At the r2SCAN meta-GGA level, monoclinic Rh$_2$SiSb (P2$_1$/m) shows an average volume of rhodium atoms by Bader partitioning of 17.4 Å3, an average volume of silicon atoms by Bader partitioning of 11.8 Å3 and an average volume of antimony atoms by Bader partitioning of 18.9 Å3. At the r2SCAN meta-GGA level, orthorhombic Zr$_3$N$_2$ (Immm) shows a hyperbolic bandwidth of 0.00 eV and a mean interband ε″ (800–2500 nm) of 23. According to r2SCAN meta-GGA, the 99Ru Mössbauer spectrum of tetragonal CaRuSn (P4/nmm) has an isomeric shift of ruthenium referred to Ru metal of -0.56 mm/s, a Ru quadrupole interaction eQV_zz of 0.44 mm/s, an EFG V$_{zz}$ (Ru) of 5.71 ×10²¹ V/m² and an EFG asymmetry parameter η at the Ru site of 0.00. According to HSE06 hybrid DFT, hexagonal Fe$_3$Sn$_2$Ge (P6/mmm) has a computed electronic band gap of 0.00 eV. At the r2SCAN meta-GGA level, V3AuN (Pm-3m) shows an average partial charge on vanadium by Bader partitioning of 1.22 e, an average partial charge on gold by Bader partitioning of -1.78 e and an average partial charge on nitrogen by Bader partitioning of -1.88 e. According to r2SCAN meta-GGA, Rh4GaSi3 (R3) has a L* of 72, an a* (CIELAB colour) of -2, a b* (CIELAB color) of -6 and a chroma C* of 7. At the r2SCAN meta-GGA level, orthorhombic Pd$_8$GaAl$_2$ (Immm) shows an average partial charge on palladium by Bader partitioning of -0.56 e, an average partial charge on gallium by Bader partitioning of 0.68 e and an average partial charge on aluminum by Bader partitioning of 1.91 e. According to r²SCAN+rVV10, C11H16N6O6 (P-1) has a hole band mass in a direction inclined at 3° to [100] of 6.6 m0 and a hole effective mass m$_h$* at 4° from [010] of 16 m0.